Calculated properties

[r2SCAN with spin–orbit coupling] V2Fe3Ge2 (vanadium iron germanide) (R3m): spin-splitting energy ΔE (VB) = 10 meV, valence-band spin-splitting coefficient α = 0.19 eV Å, spin-orbit-induced spin splitting in the conduction band = 0.00 meV
[r2SCAN with spin–orbit coupling] KNaCa2Cl6 (potassium sodium calcium chloride) (R3): spin-splitting energy ΔE (VB) = 0.00 meV, spin-orbit-induced spin splitting in the conduction band = 0.00 meV
[r2SCAN with spin–orbit coupling] F4 H3 Na1 (R-3c): spin-splitting energy ΔE (VB) = 0.00 meV, valence-band spin-splitting coefficient α = 0.00 eV Å, spin-orbit-induced spin splitting in the conduction band = 0.00 meV, SOC-induced spin-splitting parameter α (conduction band) = 0.00 eV Å
[r2SCAN with spin–orbit coupling] Sr2BeO3 (strontium beryllium oxide) (Cmce): spin-splitting energy ΔE (VB) = 0.00 meV, valence-band spin-splitting coefficient α = 0.00 eV Å, spin-orbit-induced spin splitting in the conduction band = 0.00 meV, SOC-induced spin-splitting parameter α (conduction band) = 0.00 eV Å
[r2SCAN with spin–orbit coupling] Fr2LiYBr6 (Fm-3m): spin-splitting energy ΔE (VB) = 0.00 meV, valence-band spin-splitting coefficient α = 0.00 eV Å, ΔSO (conduction band) = 0.059 eV, spin-orbit-induced spin splitting in the conduction band = 0.00 meV, SOC-induced spin-splitting parameter α (conduction band) = 0.00 eV Å
[r2SCAN with spin–orbit coupling] Rb3MgHg2F9 (rubidium magnesium mercury fluoride) (P-3m1): spin-splitting energy ΔE (VB) = 0.00 meV, valence-band spin-splitting coefficient α = 0.00 eV Å, spin-orbit-induced spin splitting in the conduction band = 0.00 meV, SOC-induced spin-splitting parameter α (conduction band) = 0.00 eV Å
[r2SCAN with spin–orbit coupling] SrLa2O4 (strontium lanthanum oxide) (Pnma): spin-splitting energy ΔE (VB) = 0.00 meV, valence-band spin-splitting coefficient α = 0.00 eV Å, spin-orbit-induced spin splitting in the conduction band = 0.00 meV, SOC-induced spin-splitting parameter α (conduction band) = 0.00 eV Å
[r2SCAN with spin–orbit coupling] F2 Se1 Sr2 (I4/mmm): spin-splitting energy ΔE (VB) = 0.00 meV, valence-band spin-splitting coefficient α = 0.00 eV Å, spin-orbit-induced spin splitting in the conduction band = 0.00 meV, SOC-induced spin-splitting parameter α (conduction band) = 0.00 eV Å
[r2SCAN with spin–orbit coupling] Cs2 S2 Se1 (Cmc21): spin-splitting energy ΔE (VB) = 9 meV, spin-orbit-induced spin splitting in the conduction band = 5 meV, SOC-induced spin-splitting parameter α (conduction band) = 0.12 eV Å
[r2SCAN with spin–orbit coupling] Li2Pb3Se4 (lithium lead selenide) (C2/m): spin-splitting energy ΔE (VB) = 0.00 meV, valence-band spin-splitting coefficient α = 0.00 eV Å, spin-orbit-induced spin splitting in the conduction band = 0.00 meV, SOC-induced spin-splitting parameter α (conduction band) = 0.00 eV Å
[r2SCAN with spin–orbit coupling] Ca2AlF7 (calcium aluminum fluoride) (Pnma): spin-splitting energy ΔE (VB) = 0.00 meV, valence-band spin-splitting coefficient α = 0.00 eV Å, spin-orbit-induced spin splitting in the conduction band = 0.00 meV, SOC-induced spin-splitting parameter α (conduction band) = 0.00 eV Å
[r2SCAN with spin–orbit coupling] Cl6 P1 Rb1 (C2/c): spin-splitting energy ΔE (VB) = 0.00 meV, valence-band spin-splitting coefficient α = 0.00 eV Å, spin-orbit-induced spin splitting in the conduction band = 0.00 meV, SOC-induced spin-splitting parameter α (conduction band) = 0.00 eV Å
[r2SCAN with spin–orbit coupling] HgC12N6H8Cl2 (P-1): spin-splitting energy ΔE (VB) = 0.00 meV, valence-band spin-splitting coefficient α = 0.00 eV Å, spin-orbit-induced spin splitting in the conduction band = 0.00 meV, SOC-induced spin-splitting parameter α (conduction band) = 0.00 eV Å
[r2SCAN with spin–orbit coupling] AgCdAlTe3 (silver cadmium aluminum telluride) (Cm): spin-splitting energy ΔE (VB) = 2 meV, valence-band spin-splitting coefficient α = 0.23 eV Å, spin-orbit-induced spin splitting in the conduction band = 1 meV, SOC-induced spin-splitting parameter α (conduction band) = 0.16 eV Å
[r2SCAN with spin–orbit coupling] K1 Li1 O4 S1 (Pna21): spin-splitting energy ΔE (VB) = 0.00 meV, spin-orbit-induced spin splitting in the conduction band = 0.00 meV
[r2SCAN with spin–orbit coupling] LaP5O14 (Pmna): spin-splitting energy ΔE (VB) = 0.00 meV, valence-band spin-splitting coefficient α = 0.00 eV Å, spin-orbit-induced spin splitting in the conduction band = 0.00 meV, SOC-induced spin-splitting parameter α (conduction band) = 0.00 eV Å